{"formula": "tetragonal PtLa2Ge2", "sg": "I4_1md, tetragonal", "xc": "GGA-PBEsol", "E_f [eV per atom]": -0.98}
{"formula": "α-AlF3", "sg": "R-3c", "xc": "diffusion Monte Carlo on cohesion (with LDA's fixed nodes)", "atomisation energy per atom calculated with diffusion QMC [eV per atom]": 5.46, "experimental value": "cohesive energy 2067.5 kJ/mol (298 K, standard enthalpy of atomisation)"}
{"formula": "tetragonal AuMn2", "sg": "I4/mmm, tetragonal", "xc": "r²SCAN", "net magnetization [Bohr magnetons per atom]": 0.00}
{"formula": "tetragonal Mo4VTiZr2N3", "sg": "P4/mmm, tetragonal", "xc": "r²SCAN", "E_f [eV per atom]": -1.04}
{"formula": "triclinic Cr4Sb2P3", "sg": "P-1, triclinic", "xc": "r2SCAN+rVV10", "E_f [eV per atom]": -0.36}
{"formula": "rhombohedral Pd3NiS(11-23)", "sg": "R-3c, rhombohedral", "case": "NM calculation", "xc": "r²SCAN", "work function [eV]": 5.07}
{"formula": "La2W2O7", "sg": "I41/a", "xc": "r2SCAN+U", "density ρ [g/cm3]": 8.34, "energy relative to competing phases [meV atom⁻¹]": 69}
{"formula": "Na2NiCoO4", "sg": "P2/c", "xc": "r²SCAN", "largest atom-resolved magnetic moment [μ_B]": 0.90, "net magnetization [T]": 0.00, "energy of the lowest non-ferromagnetic order relative to the ferromagnetic state [meV per magnetic atom]": -4}
{"formula": "tetragonal GaPd6Hf(201)", "sg": "P4/mmm, tetragonal", "xc": "r²SCAN", "work function [eV]": 4.64}
{"formula": "monoclinic MoCu2O5", "sg": "C2/c, monoclinic", "xc": "r²SCAN", "mean atomic volume [Å^3/atom]": 12.3}
{"formula": "Mg4VO5", "sg": "C2/m", "xc": "r2SCAN+U", "shear modulus [GPa]": 129, "modulus of elasticity in tension [GPa]": 310}
{"formula": "triclinic Zn3WAs4", "sg": "P-1, triclinic", "xc": "r2SCAN+rVV10", "mean atomic volume [Å^3/atom]": 19.2}